Computed values

crystal, case, theory, remark, average bond length for the stretching mode [Å]
α-cristobalite SiO2(101) surface with 4.9 single silanol groups per nm², "band of the antisymmetric C-H stretch of CH3 bonded to Si (6 modes per cell) at the reacting site after the step O-H* + SiMe3(NMe2) → O-SiMe3* + HNMe2, simulation cell of 1.6 nm²", rev-vdW-DF2, the product may have lower forms, 1.103